Computed values

In experiments on NiCrO4 (Cmcm), the Néel temperature is 23 K (orthorhombic). With r2SCAN fit to orders, Monte Carlo, we obtain for orthorhombic NiCrO4 (nickel chromium oxide) [Cmcm] (transition: Néel) a Néel temperature from energy mapping of 19 K. Calculations on monoclinic SrBiFeTiO6 [Pc] (transition: Néel) with r2SCAN+U fit to orders, Monte Carlo yield a Néel temperature from energy mapping of 315 K.